At the mBEEF level, hexagonal La6InPb2 in P-62m (remark: doubtful: it includes the strain energy of another functional's geometry) shows an E_f of -0.56 eV atom⁻¹.

According to PET-OMat-S (machine-learned potential), monoclinic RuRh2Co2Al5 in Cm has an E_f of -0.82 eV atom⁻¹.

At the HSE level, monoclinic GaAl2N3 in Cc shows an E_f of -1.17 eV atom⁻¹.

At the DFT-LDA level, monoclinic iron thiochromite (FeCr2S4) in C2/m (remark: doubtful: it includes the strain energy of another functional's geometry) shows an E_f of -0.87 eV atom⁻¹. As measured, FeCr2S4 (daubreelite, Fd-3m) has a formation enthalpy of -566.8 kJ/mol (298.15 K).

At the r²SCAN level, Co6Ge2Si in P-62m shows an E_f of -0.06 eV atom⁻¹.

At the GGA-PBEsol level, Mg9InGa2 in P4/mmm shows an E_f of -0.08 eV atom⁻¹.

According to SOGGA11, monoclinic CdHgZn2S3Se in Cm has an E_f of -0.48 eV atom⁻¹.

At the mBEEF level, tetragonal Pd4P in I41/a (remark: doubtful: it includes the strain energy of another functional's geometry) shows an E_f of -0.43 eV atom⁻¹.

According to SevenNet-l3i5 (machine-learned potential), rhombohedral Sc3Zr2N4 in R-3m has an E_f of -1.67 eV atom⁻¹.

According to r²SCAN, rhombohedral Hg2Zn3Se2Te3 in R3m has an E_f of -0.46 eV atom⁻¹.

According to GGA-PBEsol, orthorhombic Zn8S3O2SeTe2 in Pmm2 has an E_f of -0.70 eV atom⁻¹.

According to r2SCAN+SOC, a freestanding sheet of monoclinic NbWS2Se2 in C2/m (1L) (remark: doubtful: it includes the strain energy of another functional's geometry) has an E_f of -0.90 eV atom⁻¹.

According to SOGGA11, monoclinic LuScMn2Fe2C4 in C2 has an E_f of -0.51 eV atom⁻¹.

According to GGA-PBEsol, monoclinic Cs3Ag2I in C2/c has an E_f of -0.38 eV atom⁻¹.

According to r2SCAN+D3(BJ)-ATM, orthorhombic copper(II) tantalate (CuTa2O6) in Imm2 (remark: doubtful: it includes the strain energy of another functional's geometry) has an E_f of -2.51 eV atom⁻¹.

At the GGA-PBEsol level, monoclinic W2NiIr3Co2 in Pm shows an E_f of -0.22 eV atom⁻¹.

According to DFT-LDA, Ti2FePtSb2 in I-42d (remark: doubtful: it includes the strain energy of another functional's geometry) has an E_f of -0.68 eV atom⁻¹.

At the GGA-PBEsol level, trigonal Ba2YS3 in P-3m1 shows an E_f of -2.13 eV atom⁻¹.

According to r2SCAN+rVV10, monoclinic ScBiO3 in P21/c has an E_f of -2.58 eV atom⁻¹.

According to SevenNet-l3i5 (machine-learned potential), monoclinic Ta4Nb4Cr12Co3Ni in C2/m has an E_f of -0.17 eV atom⁻¹.

At the HSE level, orthorhombic Yb2AgAuIn4 in Amm2 shows an E_f of -0.48 eV atom⁻¹.

At the HSE level, AgAuC2N2S2 in Cc shows an E_f of 0.23 eV atom⁻¹.

At the MS-B86bl level, Pb3SSeTe in C2/m (remark: doubtful: it includes the strain energy of another functional's geometry) shows an E_f of -0.41 eV atom⁻¹.

At the GGA-PBEsol level, hexagonal AgGa3Al in P63mc shows an E_f of -0.01 eV atom⁻¹.